Calculated properties

ordered CuGa<sub>0.5</sub>Al<sub>0.5</sub>O<sub>2</sub> (P2/m), P = 7.5 GPa by PBE -> unit-cell parameter a 5.028 Å, unit cell dimension b 2.893 Å, c 5.941 Å, density 5.762 g/cm³, average nearest-neighbor distance 1.877 Å, shortest O–neighbor distance in the first coordination shell 1.853 Å
NaCrNbO5 (C2/c) by PBE+U -> unit-cell parameter a 7.077 Å, unit cell dimension b 9.115 Å, c 7.559 Å, conventional unit cell angle β 115.3 degrees
GeSiO4 (Cmmm), +3% biaxial strain in the (001) plane by r²SCAN -> calculated E<sub>gap</sub> 3.71 eV
β-NiAl by LDA -> density of states N(E) averaged over approximately E<sub>F</sub> ± 0.2 eV 0.424 states/eV per atom, avg. Fermi velocity v<sub>F</sub> 6.941 10⁵ m/s
CsPbClBr2 (P4/mmm) by WC -> lowest ω<sub>opt</sub>(Γ) (< 0 if imaginary) -33.05 cm-1
ordered Cd<sub>0.5</sub>Hg<sub>0.5</sub>S<sub>0.75</sub>Se<sub>0.25</sub> (P3m1), -1% isotropic strain within the (10-10) plane by PET-OMat-S (machine-learned potential) -> cell volume per atom 27.2 Å³/atom
YCu<sub>3</sub>Se<sub>3</sub> (R-3) by PBEsol -> unit-cell parameter a 6.869 Å, c 19.49 Å, density 6.460 g/cm³, average nearest-neighbor distance 2.458 Å [observed: YCu3Se3 (trigonal, P-3): density 5.8 g/cm³ (X-ray)]
CaAl<sub>2</sub>HfO<sub>6</sub> (P4/mmm), P = 6 GPa by HSE06@PBE -> calculated E<sub>gap</sub> 3.99 eV
YCuOS (Pmm2), +2.4% isotropic strain within the (001) plane by MACE-MPA-0 (machine-learned potential) -> elastic strain energy 11.12 meV per atom, mean in-plane normal stress in the tension-positive convention 4.307 GPa
HfZr3O8 (I-42m) by PET-MAD-S 1.6 (machine-learned potential) -> cell volume per atom 11.3 Å³/atom
HfZrTi2O8 (Cmm2), +1% uniaxial strain along [100] by PBEsol (remark: without LO-TO splitting) -> highest optical phonon frequency at Γ 779 cm-1
AgCd<sub>2</sub>CCl (P4/mmm) by r²SCAN (remark: doubtful) -> electron effective mass 0.20 m₀
ordered Ba<sub>0.5</sub>Sr<sub>0.5</sub>TiO<sub>3</sub> (Cm), +4.5% isotropic strain within the (001) plane by PBEsol -> cell volume per atom 13.0 Å³/atom
cubic perovskite CsCaBr3 (Pm-3m) by PBE -> cell volume per atom 38.3 Å³/atom
Hf (Im-3m) by r²SCAN -> density of states N(E) averaged over approximately E<sub>F</sub> ± 0.2 eV 1.867 states/eV per atom, avg. Fermi velocity v<sub>F</sub> 3.934 10⁵ m/s
ordered W<sub>0.5</sub>Mo<sub>0.5</sub>Se<sub>2</sub> (P-6m2), -0.75% axial strain in the [0001] direction by GFN1-xTB (tight binding) -> elastic strain energy 0.275 meV per atom, σ<sub>uniaxial</sub> (tensile > 0) -0.603 GPa
Cu3Au-type Ag<sub>3</sub>Au by LDA -> enthalpy of formation -0.05 eV per atom
ZrSn<sub>3</sub>S<sub>3</sub>Se<sub>5</sub> (P3m1) by r2SCAN+rVV10 (remark: doubtful: it includes the strain energy of another functional's geometry) -> enthalpy of formation -0.78 eV per atom
BiIn<sub>2</sub>GaO<sub>6</sub> (R3) by MACE-MPA-0 (machine-learned potential) -> enthalpy of formation -1.64 eV per atom
La<sub>2</sub>SnO<sub>4</sub> (I4/mmm) by vdW-DF2 -> calculated E<sub>gap</sub> 0.00 eV
ScBi<sub>2</sub>GaO<sub>6</sub> (R-3), -3% isotropic strain within the (0001) plane by MACE-MPA-0 (machine-learned potential) -> cell volume per atom 12.8 Å³/atom
zinc-blende GaAs by PBE -> empirically predicted hardness H<sub>V</sub> 5.976 GPa, longitudinal acoustic velocity (polycrystalline average) 4.789 km s⁻¹, S-wave velocity of the polycrystalline material 2.812 km s⁻¹, θ<sub>D</sub> from the mean sound velocity 321.8 K [observed: Knoop hardness 750 kgf/mm² (50 g load), longitudinal speed of sound 5.12 km/s, transverse speed of sound 3.35 km/s (300 K), Debye temperature 344 K (cubic)]
ordered Sc<sub>0.75</sub>In<sub>0.25</sub>N (R-3m), +0.8% axial strain in the [0001] direction by PBEsol -> cell volume per atom 11.6 Å³/atom
pyrite-type PdS<sub>2</sub> (Pa-3) by PBEsol (remark: doubtful: the cell is unstable against strain in DFT) -> K<sub>0</sub> 115 GPa